DFT results

formula; system; functional; remark; result
a-WO3 with 4.1 OH/nm² (W native oxide model); "reaction C6H11O* + H* → C6H12O at a full inhibitor layer of 3-hexyne (bound by hexyne + H* → C6H11*; 2.7 per nm²), simulation cell cross-section 1.46 nm²"; transition-state theory on rev-vdW-DF2//r2SCAN+rVV10; "r2SCAN+rVV10 missed its lab check on layers' densities and losses; one patch of a glass that a learned potential made"; "forward activation energy from the Arrhenius equation at 250 °C 1.62 eV; log10 of the forward reaction rate constant in s⁻¹, T = 250 °C -3.0; base-10 logarithm of the reverse rate coefficient in s⁻¹ at 250 °C 1.6; Arrhenius desorption energy E_des of the gaseous product, T = 250 °C 1.28 eV; log10 of the desorption rate constant of the gaseous product in s⁻¹ at 250 °C 6.9"
a-HfO2 with a surface OH coverage of 6.7 per nm²; "reaction C2H5S2* + H* → ethanedithiol at a full inhibitor layer of 1,2-ethanedithiol (bound by ethanedithiol + OH* → C2H5S2* + H2O; 3.3 per nm²), simulation cell cross-section 1.19 nm²"; transition-state theory on rev-vdW-DF2//r2SCAN+rVV10; "r2SCAN+rVV10 missed its lab check on layers' densities and losses; one patch of a glass that a learned potential made"; "forward activation energy from the Arrhenius equation at 250 °C 0.63 eV; log10 of the forward reaction rate constant in s⁻¹, T = 250 °C 7.6; base-10 logarithm of the reverse rate coefficient in s⁻¹ at 250 °C 11.6; Arrhenius desorption energy E_des of the gaseous product, T = 250 °C 0.95 eV; log10 of the desorption rate constant of the gaseous product in s⁻¹ at 250 °C 8.0"
bare Ru(0001); "reaction C9H22NO3Si* → C9H21NO3Si + H* at a full inhibitor layer of (3-aminopropyl)triethoxysilane (bound by APTES → SiC9H22NO3* + ½ H2; 1.3 per nm²), 1.57 nm² cell"; transition-state theory on rev-vdW-DF2//r2SCAN+rVV10; r2SCAN+rVV10 missed its lab check on layers' densities and losses; "forward activation energy from the Arrhenius equation at 250 °C 0.38 eV; log10 of the forward reaction rate constant in s⁻¹, T = 250 °C 9.7; base-10 logarithm of the reverse rate coefficient in s⁻¹ at 250 °C 5.9; Arrhenius desorption energy E_des of the gaseous product, T = 250 °C 3.06 eV; log10 of the desorption rate constant of the gaseous product in s⁻¹ at 250 °C -6.8"
clean (111) facet of Pt; "reaction C2H3O2* → CH3* + CO2 at a full inhibitor layer of acetic acid (bound by AcOH → C2H3O2* + ½ H2; 7.2 per nm²), simulation cell cross-section 1.67 nm²"; transition-state theory on optB88-vdW//r2SCAN+rVV10; "r2SCAN+rVV10 missed its lab check on layers' densities and losses; a higher saddle may lie on the way"; "forward activation energy from the Arrhenius equation at 250 °C 2.43 eV; log10 of the forward reaction rate constant in s⁻¹, T = 250 °C -10.0; base-10 logarithm of the reverse rate coefficient in s⁻¹ at 250 °C -10.8"
clean (111) facet of Rh; "reaction C4H9S* → C4H8 + SH* at a full inhibitor layer of butanethiol (bound by BuSH → C4H9S* + ½ H2; 7.0 per nm²), simulation cell cross-section 0.99 nm²"; transition-state theory on optB88-vdW//r2SCAN+rVV10; "r2SCAN+rVV10 missed its lab check on layers' densities and losses; a higher saddle may lie on the way; a lower path may exist; its electronic state is in doubt; r2SCAN+rVV10's magnetism here may be an artefact; with estimated vibrations"; "forward activation energy from the Arrhenius equation at 250 °C 2.25 eV; log10 of the forward reaction rate constant in s⁻¹, T = 250 °C -8.9; base-10 logarithm of the reverse rate coefficient in s⁻¹ at 250 °C -3.1"
wz-CoO(0001) with 5.7 bridging OH nm⁻², as a model of the native oxide on cobalt; "reaction C2H5O* → C2H4O + H* at a full inhibitor layer of ethanol (bound by EtOH + OH* → C2H5O* + H2O; 5.7 per nm²), simulation cell cross-section 1.40 nm²"; transition-state theory on r2SCAN+rVV10; "this method missed its lab check on layers' densities and losses; an unconfirmed saddle; the saddle may be that of another motion; with estimated vibrations"; "forward activation energy from the Arrhenius equation at 250 °C 1.30 eV; forward Arrhenius parameter lg(A/s⁻¹) at 250 °C 13.5; log10 of the forward reaction rate constant in s⁻¹, T = 250 °C 1.0; base-10 logarithm of the reverse rate coefficient in s⁻¹ at 250 °C 10.8"
clean (110) facet of W; "reaction C4H11Si* → C4H9* + H2Si* at a full inhibitor layer of butylsilane (bound by SiH3(nBu) → SiC4H11* + ½ H2; 4.7 per nm²), simulation cell cross-section 1.48 nm²"; transition-state theory on r2SCAN+rVV10; "this method missed its lab check on layers' densities and losses; a higher saddle may lie on the way; with estimated vibrations"; "forward activation energy from the Arrhenius equation at 250 °C 2.16 eV; forward Arrhenius parameter lg(A/s⁻¹) at 250 °C 13.4; log10 of the forward reaction rate constant in s⁻¹, T = 250 °C -7.4; log10(forward TOF / s⁻¹) at 250 °C, without the back reaction -7.4"
hydroxylated wurtzite ZnO(0001) (5.6 bridging OH/nm²); "reaction C6H6N* + H* → aniline at a full inhibitor layer of aniline (bound by aniline + OH* → C6H6N* + H2O; 4.9 per nm²), simulation cell cross-section 1.44 nm²"; transition-state theory on optB88-vdW//r2SCAN+rVV10; "r2SCAN+rVV10 missed its lab check on layers' densities and losses; the initial surface has a lower form; the polar slab has an unscreened field"; "forward activation energy from the Arrhenius equation at 250 °C 1.57 eV; log10 of the forward reaction rate constant in s⁻¹, T = 250 °C -2.2"
clean (110)-oriented NiAl surface; "reaction C4H9S* → C4H9* + S* at a full inhibitor layer of butanethiol (bound by BuSH → C4H9S* + ½ H2; 6.5 per nm²), simulation cell cross-section 0.92 nm²"; transition-state theory on rev-vdW-DF2//r2SCAN+rVV10; "r2SCAN+rVV10 missed its lab check on layers' densities and losses; with estimated vibrations"; "forward activation energy from the Arrhenius equation at 250 °C 0.91 eV; log10 of the forward reaction rate constant in s⁻¹, T = 250 °C 4.4; log10(forward TOF / s⁻¹) at 250 °C, without the back reaction 4.4"
disordered RuO2/Ru(0001) with 3.8 OH nm⁻², a stand-in for ruthenium's native oxide; "reaction C3H9OSi* + H* → C3H10OSi at a full inhibitor layer of (dimethylamino)trimethylsilane (bound by SiMe3(NMe2) + H* → SiC3H9* + C2H7N; 2.5 per nm²), simulation cell cross-section 1.57 nm²"; transition-state theory on r2SCAN+rVV10; "this method missed its lab check on layers' densities and losses; its electronic state is in doubt; one patch of a glass that a learned potential made"; "forward activation energy from the Arrhenius equation at 250 °C 0.62 eV; forward Arrhenius parameter lg(A/s⁻¹) at 250 °C 13.3; log10 of the forward reaction rate constant in s⁻¹, T = 250 °C 7.3; base-10 logarithm of the reverse rate coefficient in s⁻¹ at 250 °C 9.9; Arrhenius desorption energy E_des of the gaseous product, T = 250 °C 1.63 eV; log10 of the pre-exponential factor for product desorption in s⁻¹ at 250 °C 18.8"
NiSi(010) (bare, space group Pnma, shortest axis b); "reaction C4H9S* → C4H8 + SH* at a full inhibitor layer of butanethiol (bound by BuSH → C4H9S* + H*; 4.4 per nm²), simulation cell cross-section 1.13 nm²"; transition-state theory on r2SCAN+rVV10; "this method missed its lab check on layers' densities and losses; the slab has a lower form; with estimated vibrations"; "forward activation energy from the Arrhenius equation at 250 °C 1.38 eV; forward Arrhenius parameter lg(A/s⁻¹) at 250 °C 13.5; log10 of the forward reaction rate constant in s⁻¹, T = 250 °C 0.2; base-10 logarithm of the reverse rate coefficient in s⁻¹ at 250 °C 8.8; Arrhenius desorption energy E_des of the gaseous product, T = 250 °C 0.56 eV; log10 of the pre-exponential factor for product desorption in s⁻¹ at 250 °C 17.1"
a-Al2O3 with a surface OH coverage of 7.2 per nm²; "reaction C7H18NO3Si* + H* → C7H19NO3Si at a full inhibitor layer of (3-aminopropyl)triethoxysilane (bound by APTES + H* → SiC7H18NO2* + C2H6O; 0.9 per nm²), simulation cell cross-section 1.11 nm²"; transition-state theory on rev-vdW-DF2//r2SCAN+rVV10; "r2SCAN+rVV10 missed its lab check on layers' densities and losses; one patch of a glass that a learned potential made; the slab has a lower form"; "forward activation energy from the Arrhenius equation at 250 °C 0.64 eV; log10 of the forward reaction rate constant in s⁻¹, T = 250 °C 6.9; base-10 logarithm of the reverse rate coefficient in s⁻¹ at 250 °C 10.9; Arrhenius desorption energy E_des of the gaseous product, T = 250 °C 1.70 eV; log10 of the desorption rate constant of the gaseous product in s⁻¹ at 250 °C 3.3"